DFT results

| crystal | space group | case | theory | remark | result | expt. |
|---|---|---|---|---|---|---|
| ordered Zr0.75Ti0.25O2 | #42 | - | DFT (LDA) | - | computed max. energy gap near E_F 3.349 eV; computed energy gap between occupied and unoccupied states 3.349 eV | - |
| Pb7S5SeTe | Imm2 | P substituting for S (site 5 of 5), 10% P | DFT-HSE06 | - | computed max. energy gap near E_F 0.551 eV; computed energy gap between occupied and unoccupied states 0.000 eV | - |
| Mg2LaZnP3 | #194 | As substituting for P (3-fold site), substituted fraction x = 1/18 | DFT-PBEsol | - | computed max. energy gap near E_F 0.509 eV; computed energy gap between occupied and unoccupied states 0.509 eV | - |
| CoAsS | P213 | - | TPSS | - | computed max. energy gap near E_F 0.912 eV; computed energy gap between occupied and unoccupied states 0.912 eV | CoAsS (cobaltite, Pca21): band gap 0.5 eV |
| corundum-type Ga2O3 | - | Hf substituting for Ga, substituted fraction x = 1/16 | DFT-HSE06 | - | computed max. energy gap near E_F 4.247 eV; computed energy gap between occupied and unoccupied states 0.000 eV | undoped Ga2O3 (α, corundum, R-3c): band gap 5.1 eV |
| lithium niobate-type ZnGeO3 | - | - | GW (G0W0@r2SCAN) | - | computed max. energy gap near E_F 4.125 eV; computed energy gap between occupied and unoccupied states 4.125 eV | - |
| ScNiAlO4 | #74 | neutral vacant O site (2-fold site), supercell of 28 atoms | DFT-HSE06 | not the ground state | computed max. energy gap near E_F 1.573 eV; computed energy gap between occupied and unoccupied states 1.573 eV; net μ_spin per cell 8 Bohr magnetons; max. atomic spin moment m_s 1.731 Bohr magnetons | - |
| InAl4PAs4 | #44 | - | MN15 | - | computed max. energy gap near E_F 3.319 eV; computed energy gap between occupied and unoccupied states 3.319 eV | - |
| Al5As2Sb3 | Cm | Ge substituting for Sb (site 2 of 2), 1 in 9 | DFT-HSE06 | - | computed max. energy gap near E_F 1.071 eV; computed energy gap between occupied and unoccupied states 0.000 eV | - |
| Li2ThAs2 | #164 | Se substituting for As, substituted fraction x = 1/18 | DFT-r2SCAN | - | computed max. energy gap near E_F 1.390 eV; computed energy gap between occupied and unoccupied states 0.000 eV | - |
| Fr2Se3 | #9 | neutral vacant Fr site (7-fold site), supercell of 30 atoms | r2SCAN0 | - | computed max. energy gap near E_F 1.355 eV; net μ_spin per cell 1 Bohr magnetons; max. atomic spin moment m_s 0.236 Bohr magnetons | - |
| In4Al3P2As5 | P1 | Si substituting for As (site 2 of 5), 1 in 10 | DFT-HSE06 | - | computed max. energy gap near E_F 1.177 eV; computed energy gap between occupied and unoccupied states 0.000 eV | - |
| H2Ti6O13 | C2/m | - | SOGGA11-X | - | computed max. energy gap near E_F 6.855 eV; computed energy gap between occupied and unoccupied states 6.855 eV | - |
| Ca4Al6O13 | I-43m | - | r2SCAN0 | - | computed max. energy gap near E_F 6.598 eV; computed energy gap between occupied and unoccupied states 6.598 eV | - |
| zinc-blende MgSe | - | Rh substituting for Mg, substituted fraction x = 1/27 | DFT-HSE06 | doubtful | computed max. energy gap near E_F 2.133 eV | undoped MgSe (zincblende, F-43m): band gap 4.0 eV |
| Ge2TeS2 | Cc | - | DFT-HSE06 | - | computed max. energy gap near E_F 2.163 eV; computed energy gap between occupied and unoccupied states 2.163 eV | - |
| Ruddlesden-Popper Ba2SnO4 | - | - | TPSSh | - | computed max. energy gap near E_F 3.949 eV; computed energy gap between occupied and unoccupied states 3.949 eV | - |
| SrSnO3 | #74 | - | optB88-vdW | - | computed max. energy gap near E_F 1.701 eV; computed energy gap between occupied and unoccupied states 1.701 eV | SrSnO3 (Pnma): optical gap 3.88 eV (298 K, direct allowed, undoped sample, UV-visible absorption) |
| LiNbO3-type MgTiO3 | #161 | Mo substituting for Ti, substituted fraction x = 1/8 | PBE0 | doubtful | computed max. energy gap near E_F 2.485 eV | undoped MgTiO3 (geikielite, R-3): band gap 3.7 eV |
| RbIn5S8 | #12 | Se substituting for S (site 4 of 4), substituted fraction x = 1/16 | DFT-HSE06 | - | computed max. energy gap near E_F 2.260 eV; computed energy gap between occupied and unoccupied states 2.260 eV | - |
| scheelite-type SrMoO4 | - | - | DFT-HSE06 | - | computed max. energy gap near E_F 5.183 eV; computed energy gap between occupied and unoccupied states 5.183 eV | - |
| ordered MoS0.5Te1.5 | #156 | neutral vacant Te site (site 3 of 3), supercell of 24 atoms | MN15 | doubtful: the step to a band edge, which was taken from another method's bands, may not hold here | computed max. energy gap near E_F 2.140 eV; computed energy gap between occupied and unoccupied states 2.140 eV | - |
| ZrSn3S7Se | #6 | neutral vacant S site (site 3 of 7), supercell of 36 atoms | r2SCAN+D3(BJ) | - | computed max. energy gap near E_F 0.764 eV; computed energy gap between occupied and unoccupied states 0.764 eV | - |
| Sr2ScNbO6 | #12 | N substituting for O (5-fold site), substituted fraction x = 1/24 | HSEsol | doubtful | computed max. energy gap near E_F 1.923 eV | - |